Simulation summary

With hybrid DFT (HSE06), we obtain for an O vacancy near the interface of monoclinic HfO2(001) on amorphous SiO2 (6.2 Å into the amorphous SiO2 from interface 2, at a site bonded to 2 Si) (remark: one site in one model; shallow levels aren't counted; includes a wider rearrangement of the stack) a stable charge q for EF at the VBM of monoclinic HfO2 of 2 e and a stable charge state at EF = E_CBM of monoclinic HfO2 of 0.00 e.